First-principles data

With r²SCAN, we obtain for tetragonal Y5SiSe4 in I4/m, tetragonal a ρ_calc of 5.40 g/cm³, a decomposition energy (negative if stable) of 0 meV atom⁻¹, an E_coh of 5.42 eV per atom and a N(E_F) of 0.39 per eV per atom.

With r²SCAN, we obtain for Li2GeS3 in Cmc21 a ρ_calc of 2.47 g/cm³, a decomposition energy (negative if stable) of -20 meV atom⁻¹ and an E_coh of 3.68 eV per atom.

With r²SCAN, we obtain for full-Heusler ScPd2Sn a ρ_calc of 8.90 g/cm³, a decomposition energy (negative if stable) of -36 meV atom⁻¹ and a N(E_F) of 0.43 per eV per atom.

With r²SCAN, we obtain for tetragonal ScCu4Si2 in P42/mnm, tetragonal a ρ_calc of 6.23 g/cm³, a decomposition energy (negative if stable) of 13 meV atom⁻¹, an E_coh of 4.50 eV per atom and a N(E_F) of 0.35 per eV per atom.

With r²SCAN+rVV10, we obtain for orthorhombic Mg2HgS3 in Cmc21, orthorhombic a ρ_calc of 4.07 g/cm³, a decomposition energy (negative if stable) of 53 meV atom⁻¹ and an E_coh of 3.43 eV per atom.

With r²SCAN+D4, we obtain for cubic Y4As3 in I-43d, cubic a ρ_calc of 5.86 g/cm³, a decomposition energy (negative if stable) of 101 meV atom⁻¹ and a N(E_F) of 0.91 per eV per atom.

Experiment gives MgGeN2 (Pna21) a density of 4.41 g/cm³ (X-ray density, X-ray powder diffraction). With r²SCAN, we obtain for orthorhombic MgGeN2 in Pna21 a ρ_calc of 4.42 g/cm³, a decomposition energy (negative if stable) of -255 meV atom⁻¹ and an E_coh of 4.53 eV per atom.

Calculations on BiCo2O6 in P42/mnm with HSE yield a ρ_calc of 7.45 g/cm³ and a decomposition energy (negative if stable) of 270 meV atom⁻¹.